Computed values

the gas-phase ion-pair formation e⁻ + W(PF3) → W⁺ + PF3⁻ + e⁻ by r2SCAN-D4//ωB97X-D3(BJ) (remark: not checked against measurements; a ground state's spin is unsure) -> thermochemical threshold Eth(0 K) 9.17 eV
S_Ti in Al3Ti(110) (Al-terminated, site depth 4.0 Å), S shifts off the site during geometry optimization by BEEF-vdW on rescaled rev-vdW-DF2 geometries (remark: the same calculation in rev-vdW-DF2 missed its lab check on pure metals) -> S_Ti defect formation energy with chemical potentials from gas-phase H2S minus H2 for S and the elemental solid for Ti 1.70 eV
an isolated pair of neutral He and Pd atoms, lowest electronic state found, relative to the separate atoms by scalar-relativistic r2SCAN (remark: not checked against measurements) -> two-body interaction energy at 0.7 Å separation 65.11 eV, two-body interaction energy at 0.8 Å separation 38.85 eV, two-body interaction energy at 0.9 Å separation 23.38 eV, two-body interaction energy at 1 Å separation 13.99 eV, two-body interaction energy at 1.1 Å separation 8.249 eV, two-body interaction energy at 1.2 Å separation 4.763 eV
surface reaction SiCl3F(ads) → SiCl3(ads) + F(ads) on C49-TiSi2(021) with Si termination (lattice parameters a < c < b) by r2SCAN+rVV10//rev-vdW-DF2 (remark: the same calculation in rev-vdW-DF2 missed its lab check; DFT didn't follow the whole path) -> reaction barrier measured from the adsorbed reactant 0.58 eV, transition-state energy relative to the gas-phase reactant 0.23 eV
monoclinic ZrO2 in P2_1/c, vanadium at the zirconium position by G0W0 from r2SCAN + r2SCAN relaxation energies (remark: less sure for a partly filled d or f shell; the host's gap may be too narrow; not converged with the cell's size; not checked against measurements) -> trap level Et − Ev (+1/0) 2.01 eV
amorphous phase of InGaZnO4 (270 K/ps quench), 96 O atoms, defect-free, melt-quenched sample 8 by r²SCAN (remark: not checked against measurements; a learned potential made the glass) -> average initial-state O 1s binding energy shift of the 8 atoms bonded to 2 In and 1 Zn, relative to the average over all O atoms -0.31 eV, average initial-state O 1s binding energy shift of the 3 atoms bonded to 2 In and 2 Zn, relative to the average over all O atoms -0.04 eV, average initial-state O 1s binding energy shift of the 3 atoms bonded to 3 In and 1 Ga, relative to the average over all O atoms 0.33 eV, initial-state O 1s core-electron binding energy (CEBE) relative to the mean of all O atoms, averaged across the 3 with bonds to 4 In -0.12 eV, average initial-state O 1s binding energy shift of the 11 atoms bonded to 1 In and 2 Ga, relative to the average over all O atoms 0.01 eV, initial-state O 1s core-level shift (CLS) averaged over the 14 sites bonded to 1 In, 1 Ga and 1 Zn and referenced to the mean binding energy of all O sites -0.25 eV
Si(100)-(2×1)-H phase with all dimers doubly occupied as H–Si–Si–H, band of the Si-H stretch of SiH bonded to three Si (one mode per cell) at the reacting site before the step Si-H* + HfCl4 → Si-HfCl3* + HCl, cell area 1.2 nm² by r2SCAN+rVV10 -> bond length averaged over the stretching bonds 1.493 Å, axial component of the bond's Cartesian interatomic force constant 16.1 eV/Å²
amorphous multicomponent oxide with In, Ga and Zn cations in a mole ratio of 2:1:2, Ga atom (neighbours O at 1.86, 1.86, 1.87 and 1.92 Å; H at 1.99 Å; nearest metal Zn at 2.89 Å; 1.99 Å from the defect) at interstitial H (charge 0; as H on metal; nearest metals Zn at 1.7 Å, Ga at 2.0 Å, In at 2.9 Å, In at 3.0 Å and Ga at 3.2 Å) by HSE06 on r2SCAN geometries (remark: a learned potential made the glass; the structure isn't a minimum in HSE06; this form is never the stable one in HSE06) -> s-orbital spin population in the atom's PAW sphere -0.008 electrons, on-site p spin magnetisation within the PAW radius -0.010 electrons, on-site d spin population (PAW sphere) 0.007 electrons
CH3 adsorbed on the Ru(0001)(2×2)-O surface with O in hcp hollows at 1/4 ML, undissociated, 0.99 molecules/nm² by r2SCAN+rVV10 (remark: not checked against measurements) -> binding energy to the surface (negative if bound) -2.02 eV
gas-phase dissociative ionization e⁻ + MgCl(NHtBu) → Mg(NHtBu)⁺ (rearranged) + Cl + 2 e⁻ by r2SCAN-D4//ωB97X-D3(BJ) (remark: not checked against measurements) -> thermochemical threshold Eth(0 K) 11.47 eV
amorphous HfO2 with 6.7 OH/nm², reaction O-H* + HfCp2Me2 → O-Hf(C5H5)2Me* + CH4 (HfCp2Me2 = bis(cyclopentadienyl)dimethylhafnium) at a full inhibitor layer of trimethoxy(propyl)silane (bound by Si(nPr)(OMe)3 + H* → SiC5H13O2* + CH4O; 2.5 per nm²), less one molecule per cell,, 1.19 nm² supercell, gas pressure 10 Pa by transition-state theory on r2SCAN+rVV10 (remark: not checked against measurements; one patch of a glass that a learned potential made; with estimated vibrations) -> log₁₀ of the net reaction rate per surface site (s⁻¹) at 150 °C, side reactions ignored -7.4, log₁₀ of the net reaction rate per surface site (s⁻¹) at 250 °C, side reactions ignored -6.5, log₁₀ of the net reaction rate per surface site (s⁻¹) at 350 °C, side reactions ignored -5.8
gaseous Nb(OH), name: hydroxoniobium by binary-encounter-Bethe (BEB) theory on Hartree-Fock orbitals with an ωB97M-V threshold (remark: not checked against measurements; Hartree-Fock's electronic state may differ from DFT's) -> total electron impact ionisation cross-section at 50 eV 7.67 Å², total electron impact ionisation cross-section at 70 eV 7.80 Å², total electron impact ionisation cross-section at 100 eV 7.46 Å², total electron impact ionisation cross-section at 200 eV 5.88 Å², total electron impact ionisation cross-section at 500 eV 3.48 Å², total electron impact ionisation cross-section at 1000 eV 2.11 Å²
clean Si(001)-2×1, calculated in a cell of four dimers, neutral Sb atom on Si's site, 1.18 nm² cell by r2SCAN+rVV10 -> average length of the bonds to the host lattice formed by antimony in the topmost atomic plane 2.62 Å, avg. Sb-host bond length (Sb in atomic layer 2) 2.59 Å, mean length of the Sb atom's bonds to the host (in the third atomic layer (between the dimer rows)) 2.59 Å, mean length of the Sb atom's bonds to the host (in the third atomic layer (under a dimer row)) 2.77 Å, mean length of the Sb atom's bonds to the host (in the fourth atomic layer (between the dimer rows)) 2.58 Å, mean length of the Sb atom's bonds to the host (in the fourth atomic layer (under a dimer row)) 2.56 Å
bare Cu(111), inhibitor layer of diethyl sulfide (bound by Et2S → C4H9S* + ½ H2), 1.48 nm² cell by r2SCAN+rVV10 (remark: this method missed its lab check on layers' densities and losses; the full layer is unfavourable at 200 °C and 100 Pa) -> saturation coverage θ_sat (filled until no sites remain or further molecules gain over 0.5 eV less than the first) 2.7 molecules per nm²
TiN (100), bare, reaction HCOOH → CHO2* + H* (by C-H scission, on the surface's metal atoms), 1.16 nm² supercell, gas pressure 10 Pa by transition-state theory on r2SCAN+rVV10 (remark: this method missed its lab check on sticking probabilities; with estimated vibrations) -> activation energy for reaction out of the adsorbed state from the Arrhenius equation at 250 °C 1.05 eV, log10 of the prefactor of the reaction from the adsorbed state in s⁻¹ at 250 °C 12.7, log10(k/s⁻¹) from the adsorbed state at 250 °C 2.7, log10(k_rev/s⁻¹) at 250 °C 7.8, decadic logarithm of the reaction probability per incident molecule at 250 °C -3.4
gaseous tetraethyltin (SnEt4), Sn atom (bonded to 4 C), isolated-molecule calculation by PBEsol ΔSCF on r2SCAN+rVV10 geometries -> core-level Sn 3d5/2 binding-energy shift (relative to Sn bonded to 4 C in gaseous SnMe4) -0.47 eV